| formula | space group | case | method | density of states within about 0.4 eV of the Fermi energy [states/eV per atom] |
|---|---|---|---|---|
| AlCo$_2$Si$_2$ | #164 | - | r2SCAN | 0.324 |
| Cu8In3Sn | P3m1 | - | HISS | 0.203 |
| Au4InSb | P2/c | - | PBEsol | 0.352 |
| ordered Hf$_{0.5}$Zr$_{0.5}$Ni$_2$ | #216 | neutral vacant hafnium site, supercell size: 24 atoms | rev-vdW-DF2 | 0.859 |